HSE06 predicts that YSc(BO3)2 (space group #148) has a theoretical E_gap of 6.61 eV.
r2SCAN gives a (100)-oriented surface of Hf3CoIr2Bi3 (space group #44) (no spin) a specific surface energy of 1.53 J m-2.
strained cells' stresses (r2SCAN) predicts that Ag6Sn9GeP12 (space group #82) (temperature: 900, bands: hse06, carriers: electrons, doping: 19) has a longitudinal (P-wave) modulus fed into AMSET of 101 GPa.
r2SCAN gives ScNi2Ge (space group #225) a theoretical E_gap of 0.00 eV.
r2SCAN predicts that Ti2Mo2C3 (space group #166) has a magnetization M of 0.00 Bohr magnetons per atom.
r2SCAN+rVV10 gives HfSn3S6 (space group #160) a shear modulus μ of 12 GPa and a Young's modulus E of 32 GPa.
PBEsol gives a (311)-oriented surface of LaO (space group #225) a specific surface energy of 1.16 J m-2.
r2SCAN predicts that CuAl6Ge2 (space group #189) has a density of 4.20 g/cm3, a formation energy ΔEcp relative to the most competing phases of 131 meV atom⁻¹, a cohesive energy per atom of 3.63 eV/atom and a DOS at EF of 0.38 per eV per atom.
r2SCAN predicts that a (211)-oriented surface of AlIrTeO6 (space group #102) (remark: may be polar) has a specific surface energy of 1.38 J m-2.
PBEsol predicts that B5CN4 (space group #82) has a ΔHf of -0.91 eV/atom.
r2SCAN gives Tl2Ti2O7 (space group #11) a volume per atom of 11.9 Å³ per atom.
an index that was given by hand predicts that Li2SrGeS4 (space group #121) (gap: HSE06, wavelength: 193, period: 100, width: 30, height: 150) (remark: with an index that was given by hand) has a wire-grid polarisation extinction ratio for 193 nm light of 57.1 dB, a pass-axis transmittance of the wire grid at 193 nm of 28 %, an index of refraction of the film at 193 nm of 2.22 and a film k at 193 nm of 1.18.
r2SCAN gives AgAuInSb (space group #156) a ΔHf of -0.10 eV/atom.
r2SCAN+rVV10 gives SbTeI (space group #12) a compression modulus of 20 GPa.
r2SCAN+rVV10 gives MgCdTeSe (space group #160) a BTE-calculated LTC along the a axis at 300 K using r2SCAN of 7.02 W/m-K, a BTE-calculated b-direction phonon thermal conductivity κph at 300 K in r2SCAN of 7.02 W/m-K, a c-axis phonon thermal conductivity κph at T = 300 K (Boltzmann transport equation, r²SCAN meta-GGA) of 5.61 W/m-K, a κ-weighted median phonon MFP (r2SCAN, BTE, 300 K) of 48.5 nm, a mean κ_lat at 300 K with no phonon–isotope scattering (r2SCAN phonon BTE) of 6.74 W/m-K and a proportion of heat-carrying phonon scattering due to four-phonon interactions in an r2SCAN BTE calculation at 300 K of 24.3 %.
r2SCAN predicts that Tl5Fe8Te10 (space group #87) has a ΔHf of -0.20 eV/atom.
r2SCAN predicts that Cd2PI (space group #122) has a ΔHf of -0.40 eV/atom.
r2SCAN predicts that NdNiAl4Ge2 (space group R-3m) has a root-mean-square Fermi speed ⟨v_F²⟩^(1/2) of 6.97 10⁵ m/s and an intermediate-to-minimum plasma frequency ratio of 1.4.
HSE06 gives Tl2SrSb4Si4O20 (space group Pc) a theoretical E_gap of 4.30 eV.
r2SCAN predicts that Cu2Be3B (space group #166) has a volume per atom of 8.3 Å³ per atom.
r2SCAN+rVV10 predicts that CaLa2Te4 (space group I-42d) has a volume per atom of 32.1 Å³ per atom.
r2SCAN gives BaCa(O2)2 (space group P-1) a magnetization M of 0.00 Bohr magnetons per atom.
r2SCAN predicts that hexagonal BaTiO3 has a magnetization M of 0.00 Bohr magnetons per atom.
r2SCAN+rVV10 predicts that InBi9Sb2 (space group P-3m1) has an average interband ε2 from 800 to 2500 nm of 72.3, a ⟨σ_abs⟩/V over the 700–1350 nm band for a small sphere in H₂O of 0.4 μm² per μm³ and a ⟨σ_abs⟩/V over the 400–700 nm band for a small sphere in H₂O of 2.4 μm² per μm³.
strained cells' levels (r2SCAN, without spin-orbit coupling) gives AuSbTe (space group #19) a hole deformation potential of 3.1 eV.
r2SCAN+rVV10 predicts that Pb7Bi4Se13 (space group #12) has a shear modulus μ of 21 GPa and a Young's modulus E of 55 GPa.
r2SCAN predicts that Li2Ca3O4 (space group #166) (temperature: 300, grain: 20) has a r2SCAN Boltzmann-transport lattice thermal conductivity κl along the best-conducting direction at 300 K of 11.13 W/m-K, a mean κ_lat at 300 K with no phonon–isotope scattering (r2SCAN phonon BTE) of 10.76 W/m-K, a proportion of heat-carrying phonon scattering due to four-phonon interactions in an r2SCAN BTE calculation at 300 K of 9.1 %, a κ-weighted median phonon MFP (r2SCAN, BTE, 300 K) of 19.2 nm, a BTE-calculated LTC along the a axis at 300 K using r2SCAN of 11.13 W/m-K and a BTE-calculated b-direction phonon thermal conductivity κph at 300 K in r2SCAN of 11.13 W/m-K.
r2SCAN+U predicts that Mn2PtO6 (space group #162) has a volume per atom of 9.6 Å³ per atom.
a calculation of effective masses (r2SCAN on HSE06's structure, without spin-orbit coupling) gives thortveitite-type Mg2As2O7 (space group #12) a splitting between the spin-up and spin-down conduction band minima of 0.00 eV, a vertical energy gap from the conduction band edge to the next band up of 3.61 eV, a minimum splitting between the top two valence bands near the VBM of 0.10 eV, a smallest principal effective mass of holes of 1.18 mₑ, a hole effective mass in the heaviest direction of 4.58 mₑ and a depth of the highest opposite-spin valence state below the valence band maximum of 0.00 eV.
r2SCAN gives a (001)-oriented surface of LiTi2N3 (space group #63) a specific surface energy of 1.04 J m-2.
r2SCAN gives BaNi2Ge2 (space group #139) a compression modulus of 62 GPa.
r2SCAN predicts that a (011)-oriented surface of Fe14CoAl (space group #65) has a specific surface energy of 2.47 J m-2.